(101)-oriented alpha-cristobalite SiO₂ with 4.9 Q3 Si-OH surface sites per nm², band of the Hf-N stretch of N bonded to two C and Hf (mixed with the rock of CH3 bonded to N; symmetric N-C stretch of CH3 bonded to N; 2 modes per cell) at the reacting site after the step Zr-O-H* + Hf(NMe2)4 → Zr-O-Hf(NMe2)3* + HNMe2 (earlier: ZrCl4 binds at O-H and loses Cl as HCl, then H2O replaces the grafted group's Cl with OH, releasing HCl (three times)), 1.6 nm² cell by r2SCAN+rVV10 (remark: such values missed their lab check in r2SCAN+rVV10; the product may have lower forms) → lowest harmonic normal-mode frequency within the band 526 cm⁻¹, harmonic wave number of the uppermost mode in the band 541 cm⁻¹